{"formula": "amorphous oxide of In and Ga in the atomic ratio 2:1", "case": "O atom (bonded to 2 In and 1 Ga; 1.98 Å from the defect) at interstitial H (charge +1; as a hydroxyl; nearest metals In at 2.5 Å, In at 2.7 Å, Ga at 2.7 Å, In at 2.7 Å and In at 2.9 Å)", "xc": "DFT (r2SCAN)", "remark": "such values missed their lab check; a learned potential made the glass", "quadrupole coupling C_Q of ¹⁷O [MHz]": 3.83, "field-gradient asymmetry η": 0.62}
{"formula": "SiH3Cl* dissociation into SiH2Cl* and H* on Si-terminated Mo3Si(110) with 17.7 preadsorbed F atoms per nm²", "case": "A = 1.35 nm²", "xc": "harmonic transition-state theory on RPBE//rev-vdW-DF2", "remark": "the surface itself rearranges; the layer rearranges into a higher form than its reference, and a lower one may exist", "log10 of the backward rate constant in s⁻¹ (300 °C, per site at unit coverages)": 1.2, "log10 of the reaction probability per collision from the gas (300 °C, if the layer doesn't block it)": -36.8}
{"formula": "Ir(CH2CHCH)(ads) → Ir(ads) + CH2CHCH(ads) on IrAl(110), mixed Al/Ir termination, Al(CH3) precoverage 5.9 nm⁻²", "case": "A = 1.02 nm²", "xc": "harmonic transition-state theory on r2SCAN+rVV10//rev-vdW-DF2", "remark": "the same calculation in rev-vdW-DF2 missed its lab check on clean surfaces' barriers; the saddle is mainly another motion than the bond's breaking", "log10 of the backward rate constant in s⁻¹ (300 °C, per site at unit coverages)": 4.1}
{"formula": "reaction Ru(EtCp)2* → Ru(EtCp)* + (EtCp)* on Ru(10-15) precovered with 5.9 O per nm²", "case": "A = 1.69 nm²", "xc": "harmonic transition-state theory on optB88-vdW//rev-vdW-DF2", "remark": "the same calculation in rev-vdW-DF2 missed its lab check on clean surfaces' barriers; the layer rearranges into a higher form than its reference, and a lower one may exist; the search may have missed a lower arrangement of the layer; may be too fast, as any rise to the separated fragments isn't counted", "log10 of the reaction probability per collision from the gas (300 °C, if the layer doesn't block it)": 0.0}